Computed values

MgPdAgAu (F-43m) / r²SCAN / interband ε2 (3 eV): 7.1 / interband ε2 (5 eV): 3.7
Ti (titanium) (Ibam) / r²SCAN / interband ε2 (3 eV): 20 / interband ε2 (5 eV): 7.2
Y2Mg7 (Cmcm) / r²SCAN / interband ε2 (0.5 eV): 111 / interband ε2 (0.75 eV): 75 / interband ε2 (1 eV): 47 / interband ε2 (1.25 eV): 36 / interband ε2 (1.5 eV): 25 / interband ε2 (2 eV): 15
Mg2Ag4In3 (R-3m) / r²SCAN / interband ε2 (3 eV): 13 / interband ε2 (5 eV): 2.0